Calculations on LiAl5O8 (Pmna) with PBE+U (remark: doubtful) yield a directionally averaged hole effective mass (harmonic mean) of 1.971 m₀. With GGA-PBE, we obtain for a freestanding sheet of GeBi2Se2Te2 an ionization potential (IP) of 5.07 eV. With RPBE+D3, we obtain for the (11-20) surface of CdSiCS (P3m1) (10.0 Å film) a conduction band minimum below the vacuum level of 3.75 eV. With GGA-PBE, we obtain for a (100) slab of MnVO4 (manganese vanadium oxide) (~10 Å thick ({110} of the parent tetragonal lattice), outermost O replaced by S) a net magnetic moment μ of 0.67 μB/atom.